DFT results

PBEsol on r2SCAN+rVV10 geometries predicts that a shorted capacitor of wurtzite Al0.67Sc0.33N (0001) between W(110) electrodes (8 cation planes thick, ordered alloy with zigzag chains of the rarer cation, bcc W strained to fit the film, abrupt single-domain model, with 1/3 N removed for each outermost cation at its top interface, polarized toward the top interface) (remark: not checked against measurements; includes any change in the interface's reconstruction) has an energy change from the stoichiometric interface (relative to N2 at 0 K, uncorrected) of 2.72 eV per N removed. LDA on r2SCAN+rVV10 geometries predicts that a short-circuited TiN(111)/AlN(0001)/TiN(111) capacitor with a wurtzite film and Ti-terminated electrodes (8 cation planes thick, rock-salt TiN strained to fit the film, abrupt single-domain model, with 1/3 N removed for each outermost cation at its top interface, polarized away from the top interface) (remark: not checked against measurements; includes any change in the interface's reconstruction) has an energy change from the stoichiometric interface (relative to N2 at 0 K, uncorrected) of 3.88 eV per N removed. PBEsol with a finer k-mesh on r2SCAN+rVV10 geometries predicts that a short-circuited Ru(0001)/wurtzite Al₀.₆₇Sc₀.₃₃N(0001)/Ru(0001) capacitor (8 cation planes thick, ordered alloy with zigzag chains of the rarer cation, hcp Ru strained to fit the film, abrupt single-domain model, with 1/3 N removed for each outermost cation at its top interface, polarized toward the top interface) (remark: not checked against measurements; includes any change in the interface's reconstruction) has an energy change from the stoichiometric interface (relative to N2 at 0 K, uncorrected) of 2.57 eV per N removed. LDA on r2SCAN+rVV10 geometries predicts that a shorted MIM capacitor with a wurtzite AlN(0001) dielectric and Pt(111) electrodes (8 cation planes thick, fcc Pt strained to fit the film, abrupt single-domain model, with 1/3 N removed for each outermost cation at its top interface, polarized toward the top interface) (remark: not checked against measurements; an electrode reconstructed; an electrode reconstructed in the reference capacitor; includes any change in the interface's reconstruction) has an energy change from the stoichiometric interface (relative to N2 at 0 K, uncorrected) of 3.21 eV per N removed.